Computed values

layered perovskite RuSr2O4, Cl replacing O (next to 2 Ru), with 25% chlorine | r²SCAN | change in volume per atom 35.09 %
rock-salt InTe, Sb replacing In, with 12.5% antimony | r²SCAN (remark: doubtful: the k-mesh, or the interpolation on it, may be too coarse) | change in volume per atom 1.563 %
tetragonal Al3Sc5N8 in #99, Si replacing Al (site 2 of 2), with 16.7% silicon | r²SCAN (remark: doubtful) | change in volume per atom 1.684 %
majindeite (Mo3Mg2O8), In replacing Mo, substitution level 1/6 | r²SCAN (remark: doubtful: the reference from which the result counts may be unsound) | change in volume per atom 1.817 %